First-principles data

- In₃Ag₅ (space group Cmmm), platinum atom occupying a silver lattice site (site 1 of 3), sublattice concentration 1/20: GAM electronic DOS in a window of about ±0.4 eV centered on the Fermi energy 0.340 states/eV per atom
- Pd₄RuSc₅ (space group P4/mmm), (110) slab, 6.9-Å-thick slab: r²SCAN+SOC (remark: doubtful: it includes the strain energy of another functional's geometry) γ_surf 1.50 J/m^2
- NiAs-type AlAs (space group P6₃/mmc), oxygen atom occupying an arsenic lattice site, sublattice concentration 1/18: r²SCAN energy of substitution -2.98 eV
- CdZnS2 (space group I-42d): vdW-DF-cx E_form -0.76 eV atom⁻¹
- Cu₂Y₂Mg (space group P4/mbm): PBEsol E_form -0.23 eV atom⁻¹
- CoAgCl₃ (space group Cmc2₁), sheet, 2-layer stack: HSE06+D3 (remark: not the ground state) ionization energy 7.57 eV
- PtRh₃ (space group I4/mmm), neutral oxygen interstitial, 32-site supercell, μ_Pt at the Pt-rich limit: r²SCAN E_f 1.42 eV
- Rh₃Ta (space group R3̄m), (0001) slab, 4.4-Å-thick slab: PET-MAD-S 1.6 (machine-learned potential) γ_surf 2.50 J/m^2
- Zn₂Mg₂HgSeTe₄ (space group Cm): MS-B86bl (remark: doubtful: it includes the strain energy of another functional's geometry) energy relative to the composition-weighted average of HgZn₄SeTe₄ and HgMg₄SeTe₄ in their R3m forms 9.704 meV per atom
- Sc5Pd4Si6 (space group C2/m), neutral Si vacancy (next to 2 Pd, 6 Sc and 1 Si), 30-atom cell, from the pure elements: PBEsol E_f 3.17 eV
- NiIr₄ (space group R3̄m), (101̄1) slab, 9.3-Å-thick slab: MS-B86bl E_vac − EF 5.14 eV
- RuCo2Ni2Al5 (space group Cm): MS-PBEl electronic DOS in a window of about ±0.4 eV centered on the Fermi energy 0.267 states/eV per atom, spin polarization P close to the Fermi level 25.44 %, highest spin moment of any atom 1.099 Bohr magnetons
- Al₃In₂P₃As₂ (space group Cm), (010) slab, 6.1-Å-thick slab: SOGGA (remark: doubtful: it includes the strain energy of another functional's geometry) γ_surf 0.83 J/m^2
- In₄ScN₅ (space group Cm), (010) slab, 3.5-Å-thick slab: HSE06 computed energy band gap 2.01 eV
- AlIn₅P₄As₂ (space group Pm), neutral arsenic antisite on the phosphorus site (site 3 of 4), 24-atom host supercell, chemical potentials taken from the elemental phases: r²SCAN E_f 0.03 eV
- RuCs₂Cl₆ (space group Fm3̄m), (110) slab, 3.6-Å-thick slab: HISS net magnetic moment μ 0.22 μ_B/atom
- SrO2 (space group Cmcm), (100) surface, 10.3 Å film: PBEsol CBM depth below vacuum 1.52 eV
- W₂Zr₂C₃ (space group R3̄m): HISS electronic DOS in a window of about ±0.4 eV centered on the Fermi energy 0.229 states/eV per atom
- Zr2Ga (space group P63/mmc), (10-10) surface, 8.3 Å film: LDA (remark: doubtful) electronic DOS in a window of about ±0.2 eV centered on the Fermi energy 1.330 states/eV per atom
- Al₅TaTi₄ (space group P4/mmm), (110) slab, 5.9-Å-thick slab: HSE06 electronic DOS in a window of about ±0.2 eV centered on the Fermi energy 0.655 states/eV per atom
- LiPtIn2 (space group Fm-3m), neutral In vacancy, 32-atom cell: LDA electronic DOS in a window of about ±0.4 eV centered on the Fermi energy 0.299 states/eV per atom
- SnRhIrLaP (space group P4/nmm): PET-OMat-S (machine-learned potential) modulus of rigidity (Hill average) 58.68 GPa, Hill-averaged Young's modulus 154.3 GPa, elastic constant C11 190.6 GPa, elastic constant C12 116.5 GPa, elastic constant C13 108.9 GPa, elastic constant C33 197.9 GPa
- In₄NP₃ (space group P3m1), (112̄0) slab, 8.0-Å-thick slab: r²SCAN ionization energy 5.49 eV
- NiRu₃Mo₂ (space group P3m1), (112̄0) slab, 4.1-Å-thick slab: PBEsol electronic DOS in a window of about ±0.2 eV centered on the Fermi energy 1.226 states/eV per atom